Calculated properties

Calculations on the Tb-Co-In compound TbCo2In (Pmma) with r²SCAN yield an electrons per atom (filled shells, Tb 5d) of 2.3, a band centre from the Fermi level (filled shells, Tb 5d) of -2.46 eV, an electrons per atom (filled shells, Co 3d) of 7.7, a band centre from the Fermi level (filled shells, Co 3d) of -2.74 eV, an electrons per atom (filled shells, In 5s) of 1.2 and a band centre from the Fermi level (filled shells, In 5s) of -6.17 eV.

Calculations on Sr2Ag4Sb3As (P-4m2) with r2SCAN+rVV10 yield an electrons per atom (filled shells, As 4s) of 1.9, a band centre from the Fermi level (filled shells, As 4s) of -10.73 eV, an electrons per atom (filled shells, As 4p) of 3.9 and a band centre from the Fermi level (filled shells, As 4p) of -3.07 eV.